Computed values

With DFT-r2SCAN, we obtain for LiPd4O5 (space group P42/mmc) a volumetric mass density of 7.10 g/cc, a cohesion energy of 3.99 eV/atom and a density of states at the Fermi level of 0.345 per eV per atom.